At the r2SCAN meta-GGA level, tetragonal AgO4I in I-42m, #121 (remark: doubtful: it includes the strain energy of another functional's geometry) shows an enthalpy of formation of -0.16 eV per atom. At the DFT (PBE) level, a (001)-oriented surface of monoclinic OsSbS in P21/c, #14 (film 8.7 angstroms in thickness) (remark: doubtful: it includes the strain energy of another functional's geometry) shows a surface energy of 1.30 J/m2. At the MACE-MPA-0+D3(BJ) (machine-learned potential) level, a neutral missing Ba atom in cubic BaSnO3 in Pm-3m, #221 (relative to the pure elements, supercell of 40 atoms) shows a defect formation enthalpy ΔH_f of 8.51 eV. At the DFT (PBEsol) level, a slab cut parallel to the (001) plane of AuGa (slab thickness of about 9 Å) shows a unit-cell parameter a of 3.656 Å, a b of 6.032 Å, an average nearest-neighbor distance of 2.607 Å and a thickness excluding van der Waals radii of 8.498 Å.